According to DFT (PBEsol), Cs₂AgAuO₂ (space group Fmmm, no. 69) has an average distance from Ag to its 2 nearest neighbors of 2.047 Å.